Compound, Symmetry, Case, Theory, Remark, ⁴⁵Sc HFC principal component A_ii (smallest by absolute value) [MHz], Intermediate-magnitude principal value of the ⁴⁵Sc hyperfine tensor [MHz], Largest-magnitude principal value of the ⁴⁵Sc hyperfine tensor [MHz], Core-polarization contribution to the ⁴⁵Sc isotropic hyperfine coupling constant [MHz]
beta-Si3N4, P63/m, "Sc on Si's site, charge 0, spin 1/2, about Cs symmetry, nucleus: Sc with 4 N at 1.97 to 2.06 Å, part of the defect, 2.06 Å from the atom with the most spin", HSE06, transition-metal guests' couplings missed their lab check, -13.7, -20.8, -22.4, 0.82